DFT results

- Pd/Pd(100) at −2% strain, 450 K and 0.1 ML/s: PBE hop and exchange barriers with kinetic Monte Carlo atoms swapped into the seed 0.0 %
- PdGa5 in I4/mcm, #140: DFT (r2SCAN) density 7.35 g/cm³, energy above competing phases 11 meV/atom, cohesive energy 3.27 eV/atom, states at Fermi level 0.20 per eV per atom
- NbGeB in Cmcm, #63: r2SCAN+rVV10 magnetic moment 0.0 μB per atom
- TlBiO2(NO3)2 in P2/c, #13: r2SCAN+rVV10 density 6.63 g/cm³, energy above competing phases 22 meV/atom, cohesive energy 3.76 eV/atom
- CsLiWO4 in I-4: DFT (r2SCAN) volume 21 Å³ per atom
- ScNiC2 in P4/nmm, #129: DFT (r2SCAN) formation energy -0.4 eV per atom
- RhPtGe in Pnma, #62, (012) face: DFT (r2SCAN) work function 4.9 eV
- NaRu2P2 in I4/mmm, #139: r2SCAN+rVV10 density 6.24 g/cm³, cohesive energy 5.01 eV/atom, states at Fermi level 0.472 per eV per atom
- Ni5CuSi2 in P4/mmm, #123: DFT (PBE) calculated band gap 0.0 eV
- WTeSe in P-3m1, #164, (0001) face: r2SCAN+rVV10 ionisation energy by the slab's functional 5.06 eV, electron affinity by the slab's functional 4.25 eV
- NaSr6N3I4 in R-3m, #166: r2SCAN+rVV10 calculated band gap 2.2 eV
- HfO(SO4) (hafnium oxysulfate) in C2/c, #15: DFT (r2SCAN) magnetic moment 0.0 μB per atom